compound & system & method & remark & apparent activation energy relative to the separated neutral dangling bond and gas-phase H₂S [eV] & FS energy referenced to the separated reactants, neutral dangling bond and gas-phase H₂S [eV] \\
\hline
trivalent Si center back-bonded to two Si atoms and one O atom near the Si(001)/HfSiO₄ interface & 0.6 Å into the Si from interface 2, the lower (001) face of Si against HfSiO4, total charge 0, reaction: Si• + H2S → Si-SH + H & r2SCAN+rVV10 & one path at one site in one model; the bonds that change differ from those named; the released atom ends up bonded, not free; not checked against measurements & 0.78 & -0.11 \\